With HSE06 hybrid DFT, we obtain for N on O's site with added H near the interface of amorphous HfO2 on amorphous In2O3 (5.5 Å into the amorphous In2O3 from interface 1) (remark: one site in one model; a metastable level; the glass itself may hold the carrier; the passivant doesn't stay bonded at the defect; includes a wider rearrangement of the stack; this method missed its lab check) a (+2/+1) charge transition level above the a-In$_{2}$O$_{3}$ VBM of 1.56 eV.